Calculated properties

formula  case  functional  remark  result
boron-doped germanium (Fd-3m) with a substitutional dopant concentration of 6.8×10²⁰ cm⁻³ (1.56 at.%)  neutral dopants in a periodic supercell, undoped r2SCAN lattice parameters, without SOC, CBM taken at L  TASK on r2SCAN geometries  the same calculation in HSE06 missed its lab check  optical bandgap increase with E$_F$ lowered rigidly in the undoped host bands to give the same hole count 0.671 eV; rigid-band optical mass of the undoped host at the same hole density 0.267 m_0; unscreened plasma frequency ħω_p (rigid-band model of the undoped host, same hole density) 1.88 eV
polar orthorhombic (Pca21) ZrO2 with La on 6.25% of the cation sites, Ti on 3.12% of the cation sites and compensating vacancies on 1.56% of the O sites  stress-free, one quasi-random Zr29La2TiO63 cell, uniform polarization reversal through the tetragonal structure  r2SCAN+rVV10  -  mean displacement of the anion sublattice relative to the cation sublattice 0.518 Å; effective charge per anion over the polarisation reversal path -1.97 e
Al diffusion along the coincidence interface of Cu(111) with N-terminated WC-type TaN(0001)  4:3 coincidence cell, rotation angle 30°, TaN strained by -0.6% and -0.6%  r2SCAN  this method missed its lab check; an idealized interface  migration energy of the Al–vacancy pair on Cu sites along [$\bar{1}$01] 0.82 eV; migration energy of the Al–vacancy pair on Cu sites along [1$\bar{2}$1] 0.82 eV
vitreous AlN  reaction Al-N + H2 → Al-H + H-N of one molecule with one Al-N bond, bond with the minimum transition-state energy among those sampled  r2SCAN+rVV10  barely checked against measurements; a learned potential made the glass; probably about 0.2 eV too low, to judge by coupled cluster on molecules; the search is unsure in glasses with a metal; the molecule may have easier ways to react  reaction barrier measured from the molecule's most stable state beside the bond 0.32 eV
InAs (indium arsenide)  Ge on the As site  HSE06  -  closest germanium–indium distance, charge state 0 2.58 Å; Ge dopant offset from the lattice site at q = 0 0.01 Å
the gas-phase ion-pair formation e⁻ + AlH(CF3) → Al(CF3)⁺ + H⁻ + e⁻  -  ωB97M-V//ωB97X-D3(BJ)  not checked against measurements  minimum energy thermochemically required for the reaction at 0 K 9.57 eV
gas-phase dissociation MoCl(NMe2) → MoCl + NMe2  -  ωB97M-V//ωB97X-D3(BJ)  not checked against measurements  bond dissociation energy D_0 2.92 eV
gas-phase reaction SiH2(NEt2)2 → Si(NEt2)2 + H2  -  CCSD(T)//PBE0-D3(BJ)  the same calculation in ωB97M-V missed its lab check  enthalpy of activation, ΔH‡, at T = 298 K for one step 296.6 kJ/mol
clean (100) surface of TiN  reaction WCl5 → WCl4* + Cl* at a full inhibitor layer of acetic acid (bound by AcOH → C2H3O2* + ½ H2; 5.6 per nm²), in-plane cell area 1.78 nm², pressure of the gas 10 Pa  transition-state theory on optB88-vdW//r2SCAN+rVV10  not checked against measurements; a higher saddle may lie on the way; each molecule is taken to wait as the bound ion; the adsorbed precursor is ionized, so this holds only at about one per cell; with estimated vibrations  log10 of the rate constant from the adsorbed state in s⁻¹ at 400 °C -11.2
amorphous 5:1:6 indium-gallium-zinc oxide  Zn atom (bonded to 5 O; 3.51 Å from the defect) at interstitial H (charge -1; as H on metal; nearest metals In at 1.9 Å, Zn at 1.9 Å, Zn at 3.0 Å, In at 3.1 Å and In at 3.3 Å)  r2SCAN  such values missed their lab check; a learned potential made the glass; usually not the lowest form at this charge  ⁶⁷Zn quadrupolar coupling constant C_Q 23.2 MHz; electric field gradient asymmetry parameter 0.85
clean molybdenum (110) versus OH-terminated amorphous SiO$_2$ (4.1 OH/nm²)  initial uptake of MoO2Br2 after the inhibitor aniline (100 Pa; a layer with a one-molecule gap in each cell wherever it stays), precursor partial pressure 10 Pa  transition-state theory on r2SCAN+rVV10 (no better than guessing on published processes)  this method missed its lab check on sticking probabilities; first steps on ideal surfaces, not a film's selectivity; one patch of a glass that a learned potential made; the limits are for a further step that takes 1 s or no time; the slab has a lower form; this approach missed its lab check on selectivity; uptake on Mo(110) may be too high  lower limit of log_10[R$_{uptake}$(Mo(110))/R$_{uptake}$(SiO$_2$)] at 250 °C 2.2; lower limit of log_10[R$_{uptake}$(Mo(110))/R$_{uptake}$(SiO$_2$)] at 400 °C 2.8; lower limit of log_10[R$_{uptake}$(Mo(110))/R$_{uptake}$(SiO$_2$)] at 550 °C 3.2; upper limit of log10(R_Mo(110)/R_SiO$_2$) for uptake at 250 °C 4.6; upper limit of log10(R_Mo(110)/R_SiO$_2$) for uptake at 400 °C 4.7; upper limit of log10(R_Mo(110)/R_SiO$_2$) for uptake at 550 °C 4.7
elementary step SiClF* → SiF* + Cl* on the Si-terminated (011) surface of PtSi (axes b < a < c)  -  RPBE//rev-vdW-DF2  -  activation energy (E$_a$) relative to the adsorbed reactant state 0.49 eV
amorphous oxide of Ga and Zn in the atomic ratio 5:1  Ga atom (with a share of the trapped electrons; neighbours O at 1.85, 1.97 and 2.01 Å; nearest metal Ga at 2.58 Å; 1.45 Å from the defect) at an O vacancy (charge 0; the missing O was bonded to 3 Ga; nearest metals Ga at 1.4 Å, Ga at 1.5 Å, Ga at 2.1 Å, Ga at 3.2 Å and Ga at 3.3 Å)  r2SCAN  such values missed their lab check; a learned potential made the glass  C_Q(⁷¹Ga) -29.4 MHz; electric field gradient asymmetry parameter 0.26
CHF$_3$(ads) on freestanding ML-WSe$_2$  0.66 intact molecules per nm²  r2SCAN+rVV10  not checked against measurements  adsorption energy E$_{ads}$ (negative = exothermic) -0.19 eV
one Sr interstitial in FSG (SiOF) with 7% F  electron chemical potential at midgap  HSE06 on r2SCAN geometries  not checked against measurements; the glass is a bond-switching model  energetically favoured charge state 2 e
pair of neutral Ne and S atoms in vacuum  lowest-energy spin-unrestricted solution found  scalar-relativistic r2SCAN  -  2M_S at R = 0.35 Å 2; 2M_S at R = 0.4 Å 2; 2M_S at R = 0.45 Å 2; 2M_S at R = 0.6 Å 0.00; 2M_S at R = 0.7 Å 0.00; 2M_S at R = 0.8 Å 0.00